Computed values

Within rev-vdW-DF2, Al(C₂H₅)₃ on γ-TiAl(110), Al-terminated, precovered with Ti (19.0 nm⁻²) (lateral cell area: 1.37 nm²) (remark: the surface itself rearranges; the layer rearranges into a lower form than its reference; it may split as it lands) is found to have a shortest Al-Ti distance (adsorbate Al, surface Ti) of 2.71 angstrom, a shortest C-Ti distance (adsorbate C, surface Ti) of 2.27 angstrom, a shortest H-Ti distance (adsorbate H, surface Ti) of 2.12 angstrom, a longest Al–C bond in the adsorbed species of 2.19 angstrom, an adsorbate C–H bond length of 1.14 angstrom and a length of the longest C-C bond within the adsorbed species of 1.54 angstrom.